First-principles data

Crystal, Symmetry, System, Theory, Remark, Defect formation enthalpy ΔH_f [eV]
InGa2Al3As6, No. 1, "neutral O interstitial defect, 24-atom simulation cell, with respect to the elemental phases", DFT (PBE), -, -1.6
AlGaO3, No. 161, "neutral Al vacancy, 40-atom simulation cell, with respect to the elemental phases", r2SCAN meta-GGA, -, 13.0
NaBiTi2O6, R3, "neutral Ti vacancy (6-fold site), 30-atom cell, from the pure elements", DFT-LDA, doubtful: it includes the strain energy of another functional's geometry, 13.9
GaBPAs, No. 156, "neutral Ga interstitial, 36-atom simulation cell, with respect to the elemental phases", AM05, doubtful: it includes the strain energy of another functional's geometry, 2.1
YScAlN3, No. 156, "neutral Sc vacancy, 24-atom simulation cell, with respect to the elemental phases", DFT (PBE), -, 9.2
Sn4GeSi7, No. 6, "neutral Sn vacancy (site 3 of 4), 24-atom simulation cell, with respect to the elemental phases", PET-OMat-S (machine-learned potential), -, 2.5
FePd (iron palladium), No. 166, "neutral Pd vacancy, 32-atom simulation cell, Fe-rich chemical potentials", SevenNet-l3i5 (machine-learned potential), -, 1.4
TiSn3O8, No. 21, "neutral O vacancy (site 2 of 3), 36-atom simulation cell, with respect to the elemental phases", r2SCAN meta-GGA, doubtful: it includes the strain energy of another functional's geometry, 4.4
ordered Mo0.5W0.5Te2, No. 2, "neutral Te vacancy (site 3 of 4), 24-atom simulation cell, with respect to the elemental phases", r2SCAN meta-GGA, doubtful: it includes the strain energy of another functional's geometry, 3.2
ordered Ge1.5Si1.5N4, No. 174, "neutral Ge antisite on the Si site, 28-atom simulation cell, with respect to the elemental phases", DFT (PBEsol), -, 2.5
Ge2Sb4SeTe7, No. 1, "neutral Se antisite on the Ge site (site 2 of 2), 28-atom simulation cell, with respect to the elemental phases", vdW-DF-cx, doubtful: it includes the strain energy of another functional's geometry, 0.9
Pd3AuInSn, No. 156, "neutral Pd vacancy (next to 3 Au, 2 In, 3 Pd and 3 Sn), 36-atom simulation cell, with respect to the elemental phases", r2SCAN meta-GGA, doubtful: it includes the strain energy of another functional's geometry, 0.8
CaFeP2O7, No. 2, "neutral O interstitial, 44-atom simulation cell, with respect to the elemental phases", DFT (PBEsol), -, -0.3
B27 titanium monosilicide, -, "neutral Si vacancy, 32-atom simulation cell, Si-rich chemical potentials", PET-OMAD-S (machine-learned potential), -, 2.5
ordered W0.25Mo0.75Te2, No. 44, "neutral Te vacancy (site 3 of 4), 24-atom simulation cell, with respect to the elemental phases", rev-vdW-DF2, -, 2.9
α-cristobalite silica, No. 92, "neutral Si vacancy, 24-atom simulation cell, O-rich chemical potentials", SevenNet-l3i5 (machine-learned potential), -, 7.4